C at the Σ5 (001) twist grain boundary in bcc W, 1.0 solute atoms per nm² by DFT (r2SCAN) (remark: this method missed its lab check) → min. E$_{seg}$, E(most stable segregation site) − E(most stable site in bulk W) -3.87 eV